| Formula | Symmetry | Theory | Result |
|---|---|---|---|
| AgInSn₂S₄ | C2/m | r2SCAN+rVV10 | minimum optical vibrational frequency 23 1/cm; wavenumber of the highest vibrational mode at the Brillouin zone center with TO–LO splitting 301 1/cm |
| zirconium nitride iodide | I4̄m2 | r2SCAN+rVV10 | minimum optical vibrational frequency 23 1/cm; wavenumber of the highest vibrational mode at the Brillouin zone center with TO–LO splitting 645 1/cm |
| Rb2CuRhBr6 | I4/m | r2SCAN+rVV10 | minimum optical vibrational frequency -40 1/cm; wavenumber of the highest vibrational mode at the Brillouin zone center with TO–LO splitting 231 1/cm |
| vanadium(V) oxide | C2/c | r2SCAN+rVV10 | minimum optical vibrational frequency 58 1/cm; wavenumber of the highest vibrational mode at the Brillouin zone center with TO–LO splitting 1005 1/cm |
| LiBeBr₃ | P4₂/mnm | r2SCAN+rVV10 | minimum optical vibrational frequency 31 1/cm; wavenumber of the highest vibrational mode at the Brillouin zone center with TO–LO splitting 547 1/cm; total hyperbolic bandwidth 131 1/cm; lowest polar phonon frequency 34 1/cm |
| SnBi₂Po₂Te₂ | R3̄m | r2SCAN+rVV10 | minimum optical vibrational frequency 29 1/cm; wavenumber of the highest vibrational mode at the Brillouin zone center with TO–LO splitting 133 1/cm |
| LaBO3 | Pnma | DFT-r2SCAN | minimum optical vibrational frequency 102 1/cm; lowest polar phonon frequency 112 1/cm; Reststrahlen band width (Re ε < 0) within 30–330 cm⁻¹ 88 1/cm |
| Be3B2C4N4 | C2 | r2SCAN+rVV10 | minimum optical vibrational frequency 183 1/cm; wavenumber of the highest vibrational mode at the Brillouin zone center with TO–LO splitting 2109 1/cm; total hyperbolic bandwidth 496 1/cm; lowest polar phonon frequency 197 1/cm |